r2SCAN ΔSCF on r2SCAN+rVV10 geometries predicts that a C atom (in C9H17N2Zr; bonded to 3 H and N; C-N 1.47 Å) of the adsorbed product of the step O-H* + ZrCp(NMe2)3 → O-Zr(C5H5)(NMe2)2* + HNMe2 on amorphous HfO₂ with 6.7 OH groups/nm² (coverage 0.84 per nm²) (remark: its lab check passed, but had no case like this; one small patch, and a learned potential made the glass; the product may have lower forms) has a C 1s core ionization energy (relative to the vacuum level of the surface with no adsorbate, calibrated using one experimental peak) of 290.08 eV.
TASK gives near-interface V_O, amorphous Al₂O₃ on 1L MoS₂ (5.3 Å into the amorphous Al2O3 from interface 2, at a site bonded to 3 Al) (remark: one site in one model; a nearby site is lower; a lower state of another sort isn't counted; not converged with the cell's size; a lower structure may be missing; the same calculation in HSE06 missed its lab check) an effective electron correlation energy, U_eff, of the defect in charge state +1 of -1.54 eV.
ωB97M-V/C-PCM//B3LYP-D4 predicts that the aqueous cleavage of the V-O bond of VO(OH)2-OVO(OH)2 (a cluster model of V2O5) by F⁻ (3 further explicit waters, etchant at 1 mol/L, a path on which the metal first binds the new group) (remark: this method missed its lab check; the vibrations don't confirm a saddle; includes the metal's uptake of water; the metal may hold too few waters; forms with a further bridge, which can be much lower, were left out) has a Gibbs free energy of TS2 (V–O bond cleavage) relative to the separated reactants at 25 °C of 18.8 kJ mol⁻¹.
r2SCAN ΔSCF gives an O atom (bonded to 1 Si at 1.62 Å, 1 Al at 1.82 Å and 1 Ti at 2.23 Å; bonded to the added Al; 2.2 Å into the amorphous SiO2 from the electrode's outer plane) at Al on N's site (2.0 Å into the amorphous SiO2 from the electrode's outer plane) in a stack of TiN(001)/a-SiO₂/TiN(001) stack with 1.7 extra O atoms per nm² (remark: atoms' shifts narrowly missed their lab check; one small model of the interface; atoms move off their sites; the oxide's binding energies are probably too high) an O 1s CEBE (zero at EF, scale calibrated to one measured line) of 532.00 eV.